Calculated properties

PBEsol on HSE06 geometries predicts that the iron–hydrogen complex (Fe$_{i}$–H$_{i}$) in diamond cubic elemental silicon (charge 0, spin 3/2, about Cs symmetry, nucleus: Si with 4 Si at 2.34 to 2.35 Å, 4.83 Å from the atom with the most spin) (remark: the isotropic part lacks core polarization) has an isotropic ²⁹Si hyperfine coupling a of -9.66 MHz and an axial ²⁹Si hyperfine coupling b (A∥ = a + 2b) of -1.86 MHz. PBEsol on HSE06 geometries predicts that the fluorine–fluorine complex (F$_{O}$–F$_{O}$) in low quartz (silicon(IV) oxide) (charge -1, spin 1/2, about C1 symmetry, nucleus: Si with 4 O at 1.58 to 1.63 Å, 3.14 Å from the atom with the most spin) (remark: this charge is never the stable one; the isotropic part lacks core polarization) has an isotropic ²⁹Si hyperfine coupling a of -34.1 MHz and an axial ²⁹Si hyperfine coupling b (A∥ = a + 2b) of -1.78 MHz. hybrid DFT (HSE06) predicts that a silicon atom occupying an aluminum lattice site in sapphire (aluminum(III) oxide) (charge 0, spin 1/2, about C3 symmetry, nucleus: Si with 3 O at 1.73 Å, part of the defect and with the most spin) (remark: this charge is never the stable one; the isotropic part lacks core polarization) has an isotropic ²⁹Si hyperfine coupling a of -2626 MHz and an axial ²⁹Si hyperfine coupling b (A∥ = a + 2b) of -44.9 MHz. r2SCAN on HSE06 geometries predicts that a platinum atom occupying a silicon lattice site in beta-trisilicon tetranitride (charge -3, spin 1/2, about C1 symmetry, nucleus: Si with 4 N at 1.66 to 1.77 Å, 3.26 Å from the atom with the most spin) (remark: the isotropic part lacks core polarization) has an isotropic ²⁹Si hyperfine coupling a of 7.22 MHz and an axial ²⁹Si hyperfine coupling b (A∥ = a + 2b) of -1.61 MHz.